Simulation summary

IrRh2Sc3 [P-3m1, trigonal] was studied in r²SCAN, where its magnetic moment equals 0.00 μB/atom.